Simulation summary

* Na2K2SSe [P4mm, No. 99], neutral K vacancy defect (13-fold site), 24 atoms/cell: r²SCAN theoretical largest energy gap near the Fermi level 2.892 eV, theoretical gap between the highest occupied and lowest unoccupied levels 0.000 eV